DFT (r2SCAN) run on Al₁₈NiCo₈Mn₉ (C2/m) finished: G = 94 GPa, tensile modulus = 221 GPa
DFT (r2SCAN) run on ZrSc₃N₄ (Pm3̄m) finished: G = 177 GPa, tensile modulus = 423 GPa
r2SCAN+rVV10 run on Sc₂SiP (Cmcm) finished: G = 69 GPa, tensile modulus = 168 GPa
DFT (r2SCAN) run on NiNb₂As (P2₁/m) finished: G = 94 GPa, tensile modulus = 246 GPa
DFT-PBEsol run on YHfSn (I4/mmm) finished: G = 35 GPa, tensile modulus = 91 GPa
r2SCAN+rVV10 run on Sn₈Zn₃Cd₄CuSb₁₆ (I4̄) finished: G = 20 GPa, tensile modulus = 52 GPa
r2SCAN+rVV10 run on W₂N (P6₃/mmc) finished: G = 144 GPa, tensile modulus = 383 GPa; vs lab value: W2N (fcc, Fm-3m): Young's modulus 388 GPa (N-deficient film, residual compressive stress 1.78 GPa)
DFT (r2SCAN) run on ZnLaSbO (P4/nmm) finished: G = 27 GPa, tensile modulus = 72 GPa